DFT results

At the PBE level, epsilon-Co3N shows a magnetic moment of 0.67 μB/atom. At the LDA level, a sheet of CoO2 (two layers, parallel, O over a deeper O) shows a magnetic moment of 0.27 μB/atom. At the r²SCAN+rVV10 level, Li2FeO2 (No. 164) shows a magnetic moment of 0.80 μB/atom. According to PBEsol, MnFeC2O6 (No. 148) (superlattice with 1/1 periodicity) (remark: not the ground state) has a magnetic moment of 0.90 μB/atom.